DFT results

Crystal	Space group	Case	Method	Remark	Result
monoclinic (P21/c) ZrO2 with Ge on 12.5% of the cation sites, with the dopants clustered on neighbouring sites	-	stress-free, Zr28Ge4O64 cell	DFT (LDA)	not checked against measurements; the monoclinic phase is strongly distorted	E − E_Pca2_1 -11.9 meV per formula unit
alpha-quartz SiO$_2$	P3$_2$21, #154	boron atom occupying a silicon lattice site adjacent to a tin atom occupying a silicon lattice site, charge 0, spin 1/2, about C1 symmetry, nucleus: O with 1 B at 1.49 Å and 1 Si at 1.65 Å, 2.1 Å from the atom with the most spin	DFT-HSE06	-	N$_p$↑ − N$_p$↓ in the atom's PAW sphere 0.370 electrons
gallium–gold neutral-atom pair in isolation	-	most stable electronic state found within the spin-unrestricted approach	scalar-relativistic LDA	unlike r2SCAN's	net number of unpaired electrons at 1.2 Å 0.00
H-saturated Si(001)-(2×1) with in-plane strain ε$_{xx}$ = ε$_{yy}$ = −3.0%	-	neutral Sn atom on Si's site, in-plane supercell area of 2.22 nm²	RPBE//r²SCAN+rVV10	r2SCAN+rVV10 missed its lab check	segregation energy from the ninth atomic layer to the sixth atomic layer (negative if favourable) -0.03 eV
the reaction Rh(acac)(CO)2* + O* → Rh(CO)2* + CH3C(O)2CHC(CH3)O* on Rh(211)	-	acac: acetylacetonate	harmonic transition-state theory on RPBE//rev-vdW-DF2	-	log10 of the forward rate constant in s⁻¹ at 200 °C, per site at unit coverages -11.3; log10 of the forward rate constant in s⁻¹ at 300 °C, per site at unit coverages -7.3; log10 of the forward rate constant in s⁻¹ at 400 °C, per site at unit coverages -4.5; log10 of the reverse rate constant in s⁻¹ at 300 °C, per site at unit coverages 5.3
dissociation of NiH$_2$ into NiH and H in the gas phase	-	-	B2GP-PLYP-D3(BJ)//ωB97X-D3(BJ)	not checked against measurements; a ground state's spin is unsure; spin-contaminated	D_0 2.20 eV
anatase TiO$_2$	-	copper atom occupying a titanium lattice site, charge -2, spin 1/2, about C2v symmetry, nucleus: O with 2 Ti at 1.85 to 1.92 Å and 1 Cu at 1.98 Å, 1.98 Å from the atom with the most spin, mean of 2 alike	DFT-HSE06	-	N$_p$↑ − N$_p$↓ in the atom's PAW sphere 0.030 electrons
gaseous GeMe2(NSi2H6)	-	name: (disilylamido)dimethylgermanium	ωB97M-V//ωB97X-D3(BJ)	not checked against measurements	adiabatic EA 1.95 eV